Compound; Symmetry; Case; Theory; Remark; Isotropic ¹¹⁵In hyperfine coupling a [MHz]; Axial ¹¹⁵In hyperfine coupling b (A∥ = a + 2b) [MHz]
bixbyite In2O3; Ia-3; Be on In's site, charge 0, spin 1/2, on the In site with 6 O at a mean 2.19 Å, about C1 symmetry, nucleus: In with 6 O at 2.11 to 2.25 Å, 2.25 Å from the atom with the most spin; r2SCAN on HSE06 geometries; "a lower, rearranged state exists; the isotropic part lacks core polarization"; -63.5; -2.43
zinc-blende InP; F-43m; Si on P's site, charge 0, spin 1/2, about Cs symmetry, nucleus: In with 1 Si at 2.55 Å and 3 P at 2.57 Å, 2.55 Å from the atom with the most spin; hybrid DFT (HSE06); "sensitive to the k-mesh; rough, as it's sensitive to the k-mesh; the isotropic part lacks core polarization"; -81.5; -1.29
InGaZnO4; P2/m; W on In's site next to a vacancy of Ga, Ga and Zn ordered in rows, charge -1, spin 1/2, on the In site with 6 O at a mean 2.19 Å, about C1 symmetry, nucleus: In with 6 O at 2.13 to 2.31 Å, 3.34 Å from the atom with the most spin; hybrid DFT (HSE06); "sensitive to the k-mesh; the isotropic part lacks core polarization"; 350; 5.17